Computed values

[PBEsol] orthorhombic In2Cu3Sb in Amm2: volume = 18.0 Å³ per atom